Computed values

HSE06 gives Sc₂Se (No. 129) a D(E) averaged from about 0.2 eV below to about 0.2 eV above EF of 0.510 states/eV per atom.
LDA gives Mo₃C (No. 71) a D(E) averaged from about 0.2 eV below to about 0.2 eV above EF of 0.731 states/eV per atom and a Fermi-surface average of vF of 4.323 10⁵ m/s.
LDA (VWN) predicts that Ru₃Cu₂Ag (No. 156) has a D(E) averaged from about 0.2 eV below to about 0.2 eV above EF of 1.071 states/eV per atom and a largest local magnetic moment (spin contribution) of 0.000 μ_B.
HSE06 predicts that CrB-type ScSi (No. 63) (-3% uniaxial strain along [010]) has a D(E) averaged from about 0.2 eV below to about 0.2 eV above EF of 0.404 states/eV per atom, a Fermi-surface average of vF of 5.586 10⁵ m/s, an energy difference ΔE with respect to the unstrained lattice of 13.08 meV per atom and a stress along the uniaxial loading direction (positive for tension) of -8.044 GPa.
r2SCAN gives V2Al (Cmcm) (+2% biaxial strain in the (010) plane) a D(E) averaged from about 0.2 eV below to about 0.2 eV above EF of 0.892 states/eV per atom, an energy difference ΔE with respect to the unstrained lattice of 6.257 meV per atom and an average of the two in-plane principal stresses (tension taken as positive) of 3.497 GPa.
LDA gives TaAu₅ (No. 12) (+3% biaxial strain in the (001) plane) a D(E) averaged from about 0.2 eV below to about 0.2 eV above EF of 0.531 states/eV per atom, an energy difference ΔE with respect to the unstrained lattice of 22.09 meV per atom and an average of the two in-plane principal stresses (tension taken as positive) of 6.637 GPa.
AM05 gives TiNbAl₆ (No. 12) a D(E) averaged from about 0.2 eV below to about 0.2 eV above EF of 0.331 states/eV per atom.
HSE06 predicts that ScHf₃Zr₂ (No. 189) has a D(E) averaged from about 0.2 eV below to about 0.2 eV above EF of 0.480 states/eV per atom.
HSE06 gives TaRh2 (Cmcm) a D(E) averaged from about 0.2 eV below to about 0.2 eV above EF of 0.461 states/eV per atom.
SCAN gives Ni₂CuTi (No. 139) a D(E) averaged from about 0.2 eV below to about 0.2 eV above EF of 0.421 states/eV per atom and a Fermi-surface average of vF of 4.174 10⁵ m/s.
r2SCAN predicts that YZrCu₂ (No. 38) (on the lattice of YZrPd2) has a D(E) averaged from about 0.2 eV below to about 0.2 eV above EF of 0.935 states/eV per atom, a Fermi-surface average of vF of 2.236 10⁵ m/s, a direction-averaged Drude plasma frequency of 2.692 eV and an orientation-averaged ρλ product of 19.31 10⁻¹⁶ Ω m².
r²SCAN+rVV10 gives TiTe₃ (No. 11) (at 4 GPa) a D(E) averaged from about 0.2 eV below to about 0.2 eV above EF of 0.332 states/eV per atom.
HISS gives VGe (No. 198) (on the lattice of RuGe) a D(E) averaged from about 0.2 eV below to about 0.2 eV above EF of 0.284 states/eV per atom.
vdW-DF-cx predicts that Sr₂NbO₄ (No. 139) has a D(E) averaged from about 0.2 eV below to about 0.2 eV above EF of 0.422 states/eV per atom.
PBEsol predicts that Rh5Zn (Cmmm) has a D(E) averaged from about 0.2 eV below to about 0.2 eV above EF of 1.310 states/eV per atom, an arithmetic mean of the Voigt and Reuss shear moduli of 115.6 GPa, an isotropic Young's modulus in the Voigt–Reuss–Hill (VRH) scheme of 301.4 GPa, a polycrystalline Poisson's ratio ν (Hill average) of 0.303, a polycrystalline longitudinal sound velocity of 5.866 km/s and a S-wave velocity of the polycrystalline material of 3.118 km/s.
HSE06 gives Mg₂AuCu (No. 123) (on the lattice of Mg2AuAg) a D(E) averaged from about 0.2 eV below to about 0.2 eV above EF of 0.261 states/eV per atom and a Fermi-surface average of vF of 12.24 10⁵ m/s.
vdW-DF2 gives L12 Pt₃Mg (remark: doubtful) a D(E) averaged from about 0.2 eV below to about 0.2 eV above EF of 1.064 states/eV per atom and a Fermi-surface average of vF of 3.738 10⁵ m/s.
PBEsol gives VCrNi₈ (No. 83) (+2.4% biaxial strain in the (001) plane, other dimensions held) a D(E) averaged from about 0.2 eV below to about 0.2 eV above EF of 1.385 states/eV per atom, an energy difference ΔE with respect to the unstrained lattice of 18.85 meV per atom and an average of the two in-plane principal stresses (tension taken as positive) of 11.14 GPa.
r2SCAN gives RuAl5 (P2/m) a D(E) averaged from about 0.2 eV below to about 0.2 eV above EF of 0.380 states/eV per atom.
r²SCAN+D3(BJ) gives Ti₂V₃C₄ (No. 12) (at 12 GPa) a D(E) averaged from about 0.2 eV below to about 0.2 eV above EF of 0.384 states/eV per atom.
optB88-vdW gives LaNi₃Cu₂ (No. 191) (+2.4% biaxial strain in the (0001) plane) a D(E) averaged from about 0.2 eV below to about 0.2 eV above EF of 0.600 states/eV per atom, an energy difference ΔE with respect to the unstrained lattice of 10.32 meV per atom and an average of the two in-plane principal stresses (tension taken as positive) of 4.746 GPa.
vdW-DF-cx gives Ta2Nb3C2N3 (P-6m2) (on the lattice of Ta2Mo3C2N3) a D(E) averaged from about 0.2 eV below to about 0.2 eV above EF of 0.403 states/eV per atom.
HISS gives MnGaGe (No. 129) (-3.6% biaxial strain in the (100) plane) a D(E) averaged from about 0.2 eV below to about 0.2 eV above EF of 0.212 states/eV per atom, a DOS spin polarization near EF of -1.95 % and a largest local magnetic moment (spin contribution) of 4.059 μ_B. Experimentally, unstrained MnGaGe (Cu2Sb type, P4/nmm) has an ordered moment of 1.66 μB (for Mn, M(I) site).
HSE06 gives Ti₃VC₂As₂ (No. 156) a D(E) averaged from about 0.2 eV below to about 0.2 eV above EF of 0.391 states/eV per atom.